Calculated properties

[BEEF-vdW] AlLa [P63/mmc, no. 194] (remark: doubtful): near-Fermi-level density of states (DOS, window half-width ≈ 0.2 eV) = 0.889 states/eV per atom
[LDA] InAl2P3 [P6322, no. 182]: near-Fermi-level density of states (DOS, window half-width ≈ 0.4 eV) = 0.320 states/eV per atom